RhMn (Pm-3m) by MS2 -> calculated band gap 0.0 eV